Formula  Symmetry  System  Theory  Remark  Result
Ba2TaSnO6  P4/mmm  -  LAK  -  density of states within about 0.2 eV of the Fermi energy 0.100 states/eV per atom
CoAu$_{7}$  I4/mmm  on the lattice of CoPd7  r²SCAN  -  density of states within about 0.2 eV of the Fermi energy 0.280 states/eV per atom; spin polarisation near the Fermi level -8.07 %; largest single-site spin moment (m$_{max}$) 1.966 Bohr magnetons
Sr3RuFe2O9  P4/mmm  -  r²SCAN  doubtful  cell volume per atom 11.7 Å³/atom
In$_{3}$AlSb$_{3}$P  P3m1  -  PET-OMAD-S (machine-learned potential)  without LO-TO splitting  maximum zone-center phonon frequency (no LO-TO splitting) 308 cm⁻¹